First-principles data

| compound | space group | theory | theoretical band-gap energy [eV] |
|---|---|---|---|
| Au2CaPd | P4/mmm, tetragonal | HSE06 hybrid DFT | 0.0 |